DFT results

Formula; Functional; Remark; Result
dissociation of an isolated MoCl(CO)3 molecule into Mo(CO)3 and Cl⁻ upon capture of a free electron; r²SCAN-D4//ωB97X-D3(BJ); not checked against measurements; thermochemical threshold at 0 K 0.09 eV
dissociation step *Mo(C6H6)(CO)3 → *Mo(C6H6)(CO)2 + *CO on the (110) facet of Mo; rev-vdW-DF2; this method puts whole depositions too far uphill; energy change of the surface reaction, each species adsorbed on its own -0.23 eV